Compound & Symmetry & Functional & Result \\
\hline
C13H14FeO5 & P-1 & r²SCAN+rVV10 & nearest-neighbour bond length d(H–C) 1.08 Å; nearest-neighbour bond length d(C–O) 1.15 Å; dNN(C–C) 1.41 Å; nearest-neighbour bond length d(Fe–C) 1.76 Å \\
In2Ga6Al & Cmmm & DFT (r2SCAN) & dNN(Ga–Ga) 2.48 Å; nearest-neighbour bond length d(Ga–Al) 2.66 Å; nearest-neighbour bond length d(In–Ga) 2.94 Å \\
Sr2PtAg & P2_1/m & DFT (r2SCAN) & nearest-neighbour bond length d(Pt–Ag) 2.84 Å; nearest-neighbour bond length d(Sr–Pt) 3.18 Å \\
Ba2Au3InGe4 & P-4m2 & DFT (r2SCAN) & nearest-neighbour bond length d(Au–Ge) 2.61 Å; nearest-neighbour bond length d(In–Ge) 2.79 Å; nearest-neighbour bond length d(Ba–Ge) 3.50 Å \\
HfBr2Cl6 & C2/c & r²SCAN+rVV10 & nearest-neighbour bond length d(Hf–Cl) 2.31 Å; nearest-neighbour bond length d(Br–Cl) 2.36 Å \\
Sc2ZrAg6 & C2/m & DFT (r2SCAN) & dNN(Ag–Ag) 2.89 Å; nearest-neighbour bond length d(Zr–Ag) 2.90 Å; nearest-neighbour bond length d(Sc–Ag) 2.91 Å \\
Am6VO12 & R-3 & DFT (r2SCAN) & nearest-neighbour bond length d(V–O) 1.95 Å; nearest-neighbour bond length d(Am–O) 2.22 Å \\
TaVIr2Si2 & Pm & DFT (r2SCAN) & nearest-neighbour bond length d(Ir–Si) 2.46 Å; nearest-neighbour bond length d(V–Ir) 2.46 Å; nearest-neighbour bond length d(Ta–Ir) 2.53 Å \\
Hf4Rh7Ge6 & Im-3m & DFT (r2SCAN) & nearest-neighbour bond length d(Rh–Ge) 2.53 Å; nearest-neighbour bond length d(Hf–Rh) 2.87 Å \\
CsK2Ag3Bi2 & R-3m & r²SCAN+rVV10 & nearest-neighbour bond length d(Ag–Bi) 2.79 Å; nearest-neighbour bond length d(K–Bi) 3.61 Å; nearest-neighbour bond length d(Cs–Bi) 4.01 Å \\
Y7SbP5 & Cmcm & r²SCAN+rVV10 & nearest-neighbour bond length d(Y–P) 2.69 Å; nearest-neighbour bond length d(Y–Sb) 3.05 Å \\
GeV4Se4S4 & F-43m & DFT (r2SCAN) & nearest-neighbour bond length d(V–S) 2.31 Å; nearest-neighbour bond length d(Ge–Se) 2.39 Å \\
Mg6Al7 & R-3m & DFT (r2SCAN) & dNN(Al–Al) 2.68 Å; dNN(Mg–Mg) 2.85 Å; nearest-neighbour bond length d(Mg–Al) 2.98 Å \\
YFeSi & Pnma & DFT (r2SCAN) & nearest-neighbour bond length d(Fe–Si) 2.45 Å; nearest-neighbour bond length d(Y–Si) 2.92 Å \\
SrCaZnAl & Amm2 & DFT (r2SCAN) & nearest-neighbour bond length d(Zn–Al) 2.51 Å; nearest-neighbour bond length d(Ca–Al) 3.17 Å; nearest-neighbour bond length d(Sr–Zn) 3.22 Å \\
C16H11NO2 & P-1 & r²SCAN+rVV10 & nearest-neighbour bond length d(H–N) 1.02 Å; nearest-neighbour bond length d(C–H) 1.08 Å; nearest-neighbour bond length d(C–O) 1.22 Å; nearest-neighbour bond length d(C–N) 1.34 Å; dNN(C–C) 1.38 Å \\
Au4Zn2AlSn & R-3m & DFT (r2SCAN) & nearest-neighbour bond length d(Au–Zn) 2.64 Å; nearest-neighbour bond length d(Au–Al) 2.68 Å; nearest-neighbour bond length d(Au–Sn) 2.98 Å \\
NiRhRuO6 & P-31c & r²SCAN+U & nearest-neighbour bond length d(Ru–O) 1.95 Å; nearest-neighbour bond length d(Rh–O) 1.96 Å; nearest-neighbour bond length d(Ni–O) 2.06 Å \\
SrGa2 & P6/mmm & DFT (r2SCAN) & dNN(Ga–Ga) 2.49 Å; nearest-neighbour bond length d(Sr–Ga) 3.45 Å \\
1H-CaAlSi & P-6m2 & DFT (r2SCAN) & nearest-neighbour bond length d(Al–Si) 2.42 Å; nearest-neighbour bond length d(Ca–Al) 3.27 Å \\
LaPtCu & P6_3/mmc & DFT (r2SCAN) & nearest-neighbour bond length d(Pt–Cu) 2.53 Å; nearest-neighbour bond length d(La–Cu) 3.19 Å \\
Li3CaCoN3 & R-3 & DFT (r2SCAN) & nearest-neighbour bond length d(Co–N) 1.79 Å; nearest-neighbour bond length d(Li–N) 1.99 Å; nearest-neighbour bond length d(Ca–N) 2.49 Å \\
NH4TlBr3 & P1 & r²SCAN+rVV10 & nearest-neighbour bond length d(N–H) 1.02 Å; nearest-neighbour bond length d(H–Br) 2.35 Å; nearest-neighbour bond length d(Tl–Br) 2.59 Å \\
ZrAl & Pbcm & DFT (r2SCAN) & dNN(Al–Al) 2.69 Å; nearest-neighbour bond length d(Zr–Al) 2.79 Å; dNN(Zr–Zr) 2.85 Å \\